Computed values

rev-vdW-DF2 run on CH3 on CH3-precovered Mo(110) (precoverage 7.1 nm⁻²), 1.12 nm² cell finished: nearest surface Mo distance from adsorbate C = 2.34 Å, nearest surface Mo distance from adsorbate H = 2.10 Å, maximum C-H bond length within the adsorbate = 1.13 Å